LiOH·H2O in C2/m, (0 2 1) facet | r2SCAN+rVV10 | E_surf: 0.5 J/m²
NaFeAl4O8 in P2/m, (001) surface | r2SCAN+U (remark: perhaps lowered by a distortion) | E_surf: 1.1 J/m²
Zr3V3C in Fd-3m, (1 1 0) facet | PBEsol | E_surf: 2.3 J/m²
NbMn2 in I4/mmm, (1 0 2) facet | r2SCAN+rVV10 | E_surf: 2.3 J/m²
ZrNb3Fe8 in P3m1, (10-11) facet | PBEsol | E_surf: 3.1 J/m²
L12 Mn3Ir in Pm-3m, (221) surface | r2SCAN | E_surf: 2.1 J/m²
LuCo2Zn4 in I4/mmm, (1 0 0) facet | r2SCAN | E_surf: 1.7 J/m²
GeO2 in C2/m, (100) surface | r2SCAN | E_surf: 0.4 J/m²
full-Heusler Ba2HgSn, (1 1 0) facet | r2SCAN+rVV10 | E_surf: 0.6 J/m²
NaCl-type cobalt monohydride, (2 1 1) facet | r2SCAN (remark: may be polar) | E_surf: 1.8 J/m²
ThIrCu in Pnma, (1 0 1) facet | r2SCAN | E_surf: 1.4 J/m²
Mo3Fe2C in P4132, (1 1 0) facet | r2SCAN | E_surf: 2.7 J/m²
Mn8Ge in I4/mmm, (110) surface | r2SCAN | E_surf: 1.6 J/m²
Mo5B3 in I4/mcm, (1 0 2) facet | r2SCAN | E_surf: 3.1 J/m²
Mg3Co2Ru in P-3m1, (0001) facet | r2SCAN | E_surf: 1.1 J/m²
SrO2 in P1, (-112) surface | r2SCAN | E_surf: 0.4 J/m²
ThMn2GaSi in I4mm, (001) surface | r2SCAN | E_surf: 1.8 J/m²
GaSnSb in P63mc, (11-21) facet | r2SCAN+rVV10 | E_surf: 0.6 J/m²
Ta3BC2 in Cmcm, (0 1 0) facet | r2SCAN | E_surf: 1.6 J/m²
AcFeNiGe2 in I-4m2, (116) surface | r2SCAN | E_surf: 1.1 J/m²
Cs4ON10 in C2, (2 0 -1) facet | r2SCAN+rVV10 (remark: perhaps lowered by a distortion) | E_surf: 0.3 J/m²
CaBe4CN2 in Amm2, (0 1 0) facet | r2SCAN | E_surf: 1.7 J/m²
As2TeS2 in Cm, (0 4 1) facet | r2SCAN+rVV10 | E_surf: 0.3 J/m²
Al2SbAs in I-42d, (2 1 1) facet | r2SCAN | E_surf: 0.8 J/m²